Simulation summary

crystal	system	method	remark	thermodynamic charge transition level ε(-1/-2) referenced to the Al0.25Ga0.75N valence band maximum [eV]
V_Ga near the interface of Si3N4 on the polar faces of Al0.25Ga0.75N	3.9-Å depth in Al0.25Ga0.75N relative to interface 2, (000-1) (N-polar) Al0.25Ga0.75N face adjoining Si3N4, bonded to 4 N atoms	r²SCAN	one site in one model; a nearby site is lower; a lower state of another sort isn't counted; the defect moves or rebonds away from this site; the same calculation in HSE06 missed its lab check	1.48